SnF$_{4}$ in #139 ((001) biaxial strain, ε = +1.6%) was studied in DFT-LDA, where its hole effective mass (harmonic mean over directions) equals 2.967 m0, its strain energy E$_{s}$ equals 5.448 meV per atom and its average of the two in-plane principal stresses (tension taken as positive) equals 4.805 GPa.
Li$_{2}$TeO$_{3}$ in #15 was studied in DFT-LDA, where its hole effective mass (harmonic mean over directions) equals 2.335 m0.
HgSO$_{4}$ in #216 (under 4 GPa) was studied in DFT (PBEsol), where its hole effective mass (harmonic mean over directions) equals 4.916 m0.
Within DFT (PBEsol), ZrHfSrBaO$_{6}$ in #216 (remark: doubtful) is found to have a hole effective mass (harmonic mean over directions) of 1.217 m0.
Within DFT (PBEsol), Zn$_{3}$CdTe$_{4}$ in #38 is found to have a hole effective mass (harmonic mean over directions) of 0.174 m0.
Within DFT (PBEsol), TiGeN2O in Cm is found to have a hole effective mass (harmonic mean over directions) of 1.584 m0.
CuAg$_{3}$S$_{2}$ in #72 was studied in DFT-LDA, where its hole effective mass (harmonic mean over directions) equals 0.981 m0.
Within DFT-LDA, GeZr2TiO8 in Pmm2 (on the lattice of HfZr2TiO8) (remark: doubtful) is found to have a hole effective mass (harmonic mean over directions) of 1.592 m0.
Within DFT (PBE), ZnSiO3 in C2/m (+1% uniaxial strain along [010]) (remark: doubtful) is found to have a hole effective mass (harmonic mean over directions) of 1.126 m0.
Al$_{2}$Ga$_{3}$InN$_{6}$ in #8 was studied in DFT (PBE), where its hole effective mass (harmonic mean over directions) equals 0.590 m0.
3R-InCuO$_{2}$ ((10$\bar{1}$0)-plane biaxial strain: +1%, cell clamped out of plane) was studied in DFT (PBEsol) (remark: doubtful: the gap is so narrow that the bands may be inverted), where its hole effective mass (harmonic mean over directions) equals 2.364 m0.
AlGaSc$_{2}$O$_{6}$ in #187 was studied in DFT-LDA, where its hole effective mass (harmonic mean over directions) equals 1.103 m0, its VRH shear modulus G equals 99.34 GPa, its Hill Young's modulus E$_{H}$ equals 258.4 GPa, its C$_{11}$ equals 338.4 GPa and its C$_{12}$ equals 165.7 GPa.
Within r2SCAN+D3(BJ), Mo$_{3}$WS$_{8}$ in #25 is found to have a hole effective mass (harmonic mean over directions) of 0.714 m0.
Within r2SCAN+D4, Mg$_{2}$CaSb$_{2}$ in #164 (at the lattice parameters of CaMg$_{2}$Bi$_{2}$) is found to have a hole effective mass (harmonic mean over directions) of 0.248 m0, a VRH shear modulus G of 26.68 GPa, a Hill Young's modulus E$_{H}$ of 63.88 GPa, a C$_{11}$ of 75.11 GPa and a C$_{12}$ of 21.53 GPa.
BeZnS2 in R3m (+3% biaxial strain in the (0001) plane) was studied in PBE+U, where its hole effective mass (harmonic mean over directions) equals 0.558 m0, its strain energy E$_{s}$ equals 14.68 meV per atom and its average of the two in-plane principal stresses (tension taken as positive) equals 4.512 GPa.
Li$_{2}$SiO$_{3}$ in #36 ((001)-plane biaxial strain: -3.6%, cell clamped out of plane) was studied in r2SCAN meta-GGA, where its hole effective mass (harmonic mean over directions) equals 2.565 m0 and its average of the two in-plane principal stresses (tension taken as positive) equals -8.881 GPa.